Computed values

With HSE06 ΔSCF, we obtain for an N atom (bonded to 2 Si at 1.66 to 1.69 Å with an angle of 138°; 3.5 Å from the defect's centre; 0.3 Å into the Si from the interface) at an N vacancy (charge -1; 3.2 Å into the amorphous Si2N2O from the interface) in a stack of Si2N2O/Si(001) interface (remark: atoms' shifts narrowly missed their lab check; one small model of the interface) a defect-induced shift in the N 1s binding energy of the same atom of -2.54 eV.
Calculations on interstitial Sn in NbB2 [P6/mmm] with optB86b-vdW on r²SCAN geometries (remark: not checked against measurements; it pushes an atom of B off its site) yield a dissolution energy of Sn, referenced to bulk Sn of 12.61 eV.
With HSE06 on r²SCAN geometries, we obtain for an O atom (bonded to 4 Zn; 3.39 Å from the defect) at interstitial H (charge -1; as a hydroxyl; nearest metals Zn at 2.4 Å, Zn at 2.5 Å, Zn at 2.5 Å, Zn at 2.5 Å and In at 3.1 Å) in amorphous indium-zinc oxide (1:2 In:Zn) (remark: such values missed their lab check; a learned potential made the glass; it may ionize in a larger cell; metals trap two of the electrons, and in HSE06 such forms are almost never as stable as charge +1; includes a lasting rearrangement of the glass) a ¹⁷O quadrupolar coupling constant C_Q of 1.31 MHz.
With ωB97X-D3(BJ), we obtain for the homogeneous gas reaction in which GaF3 and SiH2I2 swap ligands to yield GaF2I and SiH2FI a molar reaction entropy ΔrS at T = 298 K and p = 1 bar of 14.9 J/(mol K) and a vibrational zero-point term in ΔrH of 1.6 kJ mol⁻¹.
With ωB97M-V/SMD//B3LYP-D4 with no outer waters, we obtain for aqueous [Ni(HO2)(H2O)5]²⁺ (octahedral, quartet, ligand bound by 1 O, protonated at O; ligand, in any protonation state: peroxide) (remark: a ligand is largely a radical, so the oxidation state is only formal) a Ni partial atomic charge (IAO) of 1.41 e, an IAO-derived net charge of bound HO2 of 0.02 e, a mean IAO fragment charge per aquo ligand of 0.12 e, an IAO partial charge of the most positively charged hydrogen atom of 0.449 e and a Ni spin population of 1.77.
With ωB97X-D3(BJ), we obtain for the transition state of the gas-phase protolysis Ni(EtCp)2 + CH3OH → Ni(CH3O)(EtCp) + EtCpH (triplet path; EtCpH: 1-ethylcyclopentadiene) a distance between the H and C atoms of the bond being made of 1.26 Å and a Mayer's bond order for the nascent hydrogen-carbon bond of 0.61.
Calculations on an O atom (bonded to 2 In and 1 Zn; 2.91 Å from the defect) at an O vacancy (charge 0; the missing O was bonded to 3 In; nearest metals In at 1.7 Å, In at 1.9 Å, In at 2.0 Å, In at 3.6 Å and Zn at 3.7 Å) in non-crystalline In–Ga–Zn oxide with [In]:[Ga]:[Zn] = 3:1:1 with r2SCAN (remark: not checked against measurements; a learned potential made the glass; with the core hole its sign may differ) yield an initial-state O 1s core-level binding energy shift relative to the O average in the defect-free film of -0.64 eV and a change in the atom's initial-state O 1s binding energy on introducing the defect of 0.06 eV.
Calculations on gaseous BF3 (name: boron trifluoride) with binary-encounter-Bethe (BEB) theory on G0W0 levels//ωB97X-D3(BJ) (remark: not checked against measurements) yield a k_ion (Maxwellian electrons, kBT = 2 eV) of 5.2e-18 m³/s, a k_ion (Maxwellian electrons, kBT = 3 eV) of 1.2e-16 m³/s, a k_ion (Maxwellian electrons, kBT = 5 eV) of 1.8e-15 m³/s and a k_ion (Maxwellian electrons, kBT = 10 eV) of 1.7e-14 m³/s.
Calculations on the Ga_Al–S_N center in w-AlN (charge +1) with r2SCAN yield an average Bader charge of 2 N atoms 3.8 Å from the defect center of -2.40 e, an atoms-in-molecules (AIM) charge of one aluminum atom 3.8 Å from the defect's center of 2.41 e, an atoms-in-molecules (AIM) charge of one aluminum atom 3.9 Å from the defect's center of 2.41 e and an atoms-in-molecules (AIM) charge of one nitrogen atom 5.3 Å from the defect's center of -2.42 e.
Calculations on the reaction 3/4 Co(s) + N2O(g) → 1/4 Co3O4(s) + N2(g) with RPBE//rev-vdW-DF2 (remark: not checked against measurements) yield a reaction energy without zero-point or thermal corrections of -1.91 eV, a reaction free energy at 200 °C with each gas at 1 bar of -1.84 eV, a reaction free energy at 300 °C with each gas at 1 bar of -1.82 eV and a reaction free energy at 400 °C with each gas at 1 bar of -1.80 eV.
With r2SCAN, we obtain for an In atom (neighbours O at 2.06, 2.08, 2.08, 2.13 and 2.26 Å; nearest metal In at 3.10 Å; 2.07 Å from the defect) at an O vacancy (charge +2; the missing O was bonded to 2 In and 2 Ga; nearest metals In at 2.1 Å, Ga at 2.2 Å, In at 2.2 Å, Ga at 2.5 Å and Ga at 3.7 Å) in amorphous indium-gallium oxide (2:1 In:Ga) (remark: not checked against measurements; a learned potential made the glass; without the cell's charged background, about 0.2 eV higher per unit of positive charge; with the core hole its sign may differ) an initial-state In 1s core-level binding energy shift relative to the In average in the defect-free film of 0.24 eV and a change in the atom's initial-state In 1s binding energy on introducing the defect of 0.68 eV.
With r2SCAN, we obtain for a Zn atom (bonded to 4 O at 1.93 to 2.12 Å) (the higher in coupling of 2 such) in amorphous gallium-zinc oxide (1:5 Ga:Zn) (defect-free, quenched sample 5) (remark: such values missed their lab check; a learned potential made the glass) a ⁶⁷Zn quadrupolar coupling constant C_Q of 27.7 MHz and a quadrupole asymmetry parameter η of 0.56.
Calculations on the clean Ag(111) surface after uptake of 27.8 H atoms/nm² (0.86 nm² cell) with rev-vdW-DF2//r²SCAN+rVV10 (remark: a rebuilt layer, which a real surface needn't reach; r2SCAN+rVV10 missed its lab check on level shifts) yield an electron work function of 5.05 eV and a work-function difference, modified minus unmodified surface of 0.31 eV.
With r²SCAN+rVV10, we obtain for B_Sb in ordered AlSb0.75As0.25 [P-43m, no. 215] (an ordered alloy) a B–Al nearest-neighbour bond length for charge -1 of 2.13 Å and a displacement of B from the lattice site in charge state -1 of 0.02 Å.
With one-shot HSE06 on r²SCAN+rVV10 orbitals and geometries, we obtain for a free-standing Hf0.5Zr0.5O2 slab (parent phase: tetragonal P42/nmc, orientation: (112), cation layers: 8) (indexed on a 3.6 × 3.6 × 5.2 Å cell, Hf and Zr in alternate planes, with 5 H2O taken up on each face per 37 Å² cell) (remark: not checked against measurements; it may have no barrier to the lower form; some molecules are loosely bound and turn easily; sensitive to the arrangement of H; only metastable; the k-mesh can miss a band edge) a depth of the bulk conduction band minimum below the higher of the two surface vacuum levels of 1.11 eV and a bulk-referenced electron affinity (lower-vacuum-level side) of 0.66 eV.
With PBEsol on r²SCAN geometries, we obtain for an extra Ni atom in amorphous silicon oxycarbide with 9% C and no H (mean over cells' lowest sites) (remark: not checked against measurements; the glass is a bond-switching model) a (2+/+) double donor level above the valence band of 0.34 eV, a (+/0) donor level above the valence band of 1.53 eV and a (0/-) acceptor level above the valence band of 3.74 eV.
With r2SCAN, we obtain for rutile GeO2 (P42/mnm) doped with Ti on 4.17% of the Ge sites (1.5×10²¹ cm⁻³) (periodic array of neutral dopants, at the undoped r2SCAN lattice, no spin-orbit coupling) (remark: not checked against measurements) an electron–dopant scattering potential (rms matrix element × cell volume) for states 0.73 Å⁻¹ apart and 1.54 eV from the band edge of 48 eV Å³.
With TASK, we obtain for Ga on Si's site near the interface of Si3N4 on the polar faces of Al0.25Ga0.75N (4.0 Å into the amorphous Si3N4 from interface 1, the metal face, (0001), of Al0.25Ga0.75N against Si3N4, at a site bonded to 4 N) (remark: one site in one model; shallow levels aren't counted; its rebonding leaves an atom further out short of a bond) a thermodynamically stable charge state for EF at the Al0.25Ga0.75N valence band maximum of 1 e and a charge state with the lowest formation energy for EF at the CBM of Al0.25Ga0.75N of -1 e.
With HSE06 ΔSCF on r²SCAN+rVV10 geometries, we obtain for a C atom (in C4H10Ga; bonded to 3 H and C; 2.3 Å above the adsorbate-free surface's top heavy atom) of the adsorbed product of the step GaEt3 → GaEt2* + Et* on bare, unpassivated (-111) surface of the monoclinic polymorph of HfO2 (coverage 0.76 per nm²) (remark: its lab check passed, but had no case like this; the product may have lower forms) a BE(C 1s) relative to E_vac of the surface prior to adsorption (single-line experimental calibration) of 290.02 eV.
With r2SCAN, we obtain for B on Si's site next to B on Si's site in 4H-SiC [P63mc] (4H polytype, charge -1, C1 symmetry, local vibrational mode: the 5th highest of 5, mostly of atoms other than the defect's B and B, in a phonon gap) a fraction of the mode's kinetic energy on a C atom 1.81 Å from the defect's B atom of 0.33, a fraction of the mode's kinetic energy on a C atom 1.67 Å from the defect's B atom of 0.10, a squared amplitude of the normalized mass-weighted eigenvector on a Si atom close to the defect of 0.06 and a modal KE fraction on the defect B with the larger d_min(B–C) of 0.06.
With harmonic transition-state theory on RPBE//rev-vdW-DF2, we obtain for Ta(CH3)3Cl2* → Ta(CH3)2Cl2* + CH3* on Si-terminated TaSi2(10-12) with 6.5 CH3 nm⁻² preadsorbed (1.53 nm² cell) (remark: the surface itself rearranges; the layer rearranges into a higher form than its reference, and a lower one may exist; may be too fast, as any rise to the separated fragments isn't counted; the reactant is unbound in this method, so this means little) a log10 of the forward rate constant in s⁻¹ at 200 °C of -31.0, a log10 of the forward rate constant in s⁻¹ at 300 °C of -24.2 and a log10 of the forward rate constant in s⁻¹ at 400 °C of -19.4.
With PBEsol at r²SCAN's lattice, we obtain for As on B's site next to interstitial H in cubic BAs [F-43m] (charge 0, C3v symmetry, local vibrational mode: the highest of 2, mainly a stretch of As-H) a vibrational wavenumber in the harmonic approximation using a cell with 64 sites and a single k point of 1683 cm-1.
Calculations on the Fe_Ga–N_i center in hexagonal GaN (charge +2, spin 2, about C1 symmetry, nucleus: N with 1 N at 1.18 Å, 1 Fe at 1.96 Å and 1 Ga at 2.00 Å, part of the defect, 1.96 Å from the atom with the most spin) with PBEsol on HSE06 geometries (remark: may be spin-contaminated) yield an isotropic hyperfine parameter A_iso of ¹⁴N of 2.83 MHz, a ¹⁴N anisotropic hyperfine constant b (A∥ = a + 2b) of -0.64 MHz, a ¹⁴N quadrupole coupling constant e²qQ/h of 3.53 MHz and an integrated spin magnetization in the atom's Voronoi volume of -0.038 electrons.
With RPBE//rev-vdW-DF2, we obtain for Ti(N(CH3)2)2Cl2* → Ti(N(CH3)2)Cl2* + N(CH3)2* over Si/Ti-terminated Ti5Si3(0001) (remark: this method puts whole depositions too far uphill; the program warned about an electronic state) a reaction energy for separately adsorbed reactants and products of -0.80 eV.
Calculations on the Zn_Si–C_i center in c-Si (net spin 1 μB at charge +1 and 0 μB at charge 0) with DD-r²SCAN (remark: it has rearranged away from the named sites; the same atoms are lower as another defect; such values missed their lab check) yield a reorganization energy in charge state +1, from the optimized geometry of charge state 0 of 0.24 eV, a Huang–Rhys factor S for relaxation in charge state +1 from the geometry of charge state 0 of 21, an effective harmonic phonon energy of the q = +1 potential energy curve in the +1/0 configuration coordinate diagram of 11 meV, a reorganization energy in charge state 0, from the optimized geometry of charge state +1 of 0.28 eV, a Huang–Rhys factor S for relaxation in charge state 0 from the geometry of charge state +1 of 24 and an effective harmonic phonon energy of the q = 0 potential energy curve in the +1/0 configuration coordinate diagram of 11 meV.
Calculations on the aqueous cleavage of the Si-H bond of Si-H at a corner of a ten-atom cage cut from silicon and capped with H, as on a (111) face (a cluster model of silicon) by OH⁻ with N(CH3)4⁺ (3 further explicit waters, etchant at 1 mol/L, its parts already together, an alternative to the lowest path found, associative path) with r²SCAN-D4/SMD//B3LYP-D4 (remark: this method missed its lab check) yield a Gibbs energy of activation at 25 °C taken as the largest increase from the reactants or any preceding minimum of 77.4 kJ mol⁻¹.
With r2SCAN, we obtain for the B_Mg–N_O center in rock-salt MgO (charge 0, Cs symmetry, local vibrational mode: the highest of 4, shared by the defect's B and N) (remark: its lab check passed, but had no case like this) a harmonic wavenumber shift Δν for ¹⁵N-for-¹⁴N substitution at the defect's nitrogen atom of -13.7 cm-1 and a ¹¹B→¹⁰B isotope shift of the harmonic frequency for the defect's B atom of 38.0 cm-1.
Calculations on P6_3mc AlN with a substitutional S_N concentration of 6.7×10²⁰ cm⁻³ (1.39% of N sites) (periodic array of neutral dopants, at the undoped r2SCAN lattice, site symmetry m, no spin-orbit coupling) with TASK on r²SCAN geometries (remark: not checked against measurements) yield a ratio of doped to pristine conduction band velocity where EF would lie with one electron per dopant, corrected for the array's zone folding of 0.92, a spectral weight of the unfolded conduction band at the level corresponding to one electron per dopant of 81 %, a proportion of conduction-band wavefunction weight on S sites at EF assuming one electron per dopant of 1.6 % and a host CB weight on the substitution site before doping (at EF for one electron per dopant) of 0.8 %.
With RPBE on rescaled rev-vdW-DF2 geometries, we obtain for interstitial O in the subsurface of Al/Ru-terminated RuAl(110) (the most weakly bound atom of an adsorbed layer of 5.3 O atoms/nm² (4 per cell), with the others left on the surface, most stable site up to 2.15 Å deep) (remark: the same calculation in rev-vdW-DF2 missed its lab check on pure metals) an energy relative to the adsorbed state O* of 1.73 eV.
With PBEsol on r²SCAN+rVV10 geometries, we obtain for a shorted capacitor of polar (Pca21) Hf0.5Zr0.5O2 (001) between Mo(110) electrodes (8 cation planes thick, ordered alloy, bcc Mo strained to fit the film, abrupt single-domain model, polarization counted from cubic fluorite, with La in place of all the outermost cations and 1/2 O removed for each outermost cation at its top interface, at the bottom electrode) (remark: the same calculation in r2SCAN+rVV10 missed its lab check; includes any change in the interface's bonding) a Φn(P away from electrode) − Φn(P toward electrode) of 0.09 eV.
With PBEsol, we obtain for the band of the Si-O stretch of OH bonded to Mo and Si (one mode per cell) at the reacting site before the step O-H* + O-MoCl4* → (O)2MoCl3* + HCl (earlier: MoCl5 binds at O-H and loses Cl as HCl) on amorphous SiO2 with 4.1 OH per nm² (1.5 nm² cell) (remark: such values missed their lab check in r2SCAN+rVV10; one small patch, and a learned potential made the glass; less sure, as it couples to atoms that were held) a harmonic normal-mode frequency of 811 cm-1.
Calculations on interstitial Cl (Cl_i) diffusion in W [Pm-3n, no. 223] with r²SCAN+rVV10 + harmonic transition-state theory on rescaled r²SCAN geometries and vibrations (remark: not checked against measurements; most of the impurity would be trapped at vacancies, so a measured diffusivity would be lower) yield a log₁₀ D (D in m²/s) at 100 °C of -20.1, a log₁₀ D (D in m²/s) at 400 °C of -13.7, a log₁₀ D (D in m²/s) at 800 °C of -10.8, an Arrhenius activation energy Ea of diffusion at 400 °C of 1.05 eV and a log₁₀[D₀/(m² s⁻¹)] at 400 °C of -5.8.